PBEsol on HSE06 geometries run on HZO (space group No. 7), pair made of a La dopant on a Zr site and a La dopant on a Zr site, polar orthorhombic phase, Hf and Zr in alternate (001) planes, charge -1, spin 1/2, about C1 symmetry, nucleus: Zr with 7 O at 2.02 to 2.28 Å, 2.12 Å from the atom with the most spin (remark: this charge is never the stable one; the isotropic part lacks core polarization) finished: axial hyperfine parameter b of ⁹¹Zr (defined by A∥ = a + 2b) = -0.79 MHz
DD-PBE0 on HSE06 geometries run on monoclinic zirconia (space group No. 14), pair made of a La dopant on a Zr site and a Ta dopant on a Zr site, charge -1, spin 1/2, about C1 symmetry, nucleus: Zr with 7 O at 2.02 to 2.29 Å, 3.96 Å from the atom with the most spin (remark: hardly checked against measurements for such a metal; the isotropic part lacks core polarization) finished: axial hyperfine parameter b of ⁹¹Zr (defined by A∥ = a + 2b) = 0.96 MHz